DFT results

| Formula | Symmetry | System | Method | Remark | Result |
|---|---|---|---|---|---|
| Mg4MnSe2Te3 | Imm2, no. 44 | - | MACE-MPA-0 (machine-learned potential) | not the ground state | formation enthalpy -0.88 eV atom⁻¹ |
| NbS4Sc | P2/c, no. 13 | - | OFR2 | - | atomic volume 19.8 A^3/atom |
| Ga2LiRbS4 | I-4, no. 82 | ε_biax = +1% in the (100) plane | HSE06 | - | calculated Eg (direct) 3.489 eV; ΔE vs. the undeformed cell 0.805 meV atom⁻¹; average in-plane stress (tensile positive) 0.529 GPa |
| Al8As3Sb5 | R3, no. 146 | - | r²SCAN+D4 | - | formation enthalpy -0.21 eV atom⁻¹ |
| AuHf4Ir | P4/mmm, no. 123 | under uniaxial strain of +2% in the [001] direction | r2SCAN | - | mean transverse normal strain -0.722 % |
| tungsten oxytetrafluoride | I4, no. 79 | - | r²SCAN+rVV10 | without LO-TO splitting | highest-frequency Γ mode without LO–TO splitting 896 cm⁻¹ |
| CaZn2PI3 | Pm | - | PET-OMAD-S+D3(BJ) (machine-learned potential) | - | lowest zone-center optical phonon frequency (negative if imaginary) 24.99 cm⁻¹ |
| platinum | R-3m, no. 166 | - | RPA@r²SCAN | - | energy relative to fcc 92.47 meV atom⁻¹ |
| O4Zn2Zr | Imma, no. 74 | - | PBEsol | - | atomic volume 11.8 A^3/atom |
| Ag5Sn | P-62m, no. 189 | +2% biaxial strain parallel to (0001), zero out-of-plane strain | r2SCAN | - | lowest zone-center optical phonon frequency (negative if imaginary) 59.77 cm⁻¹ |
| Ba2HfS2Se2 | I4/mmm, no. 139 | ε_biax = +2.4% in the (001) plane | r2SCAN | - | atomic volume 29.9 A^3/atom |
| As3Ca4Cu4Sb | I4mm, no. 107 | - | HSE06 | - | formation enthalpy -0.83 eV atom⁻¹ |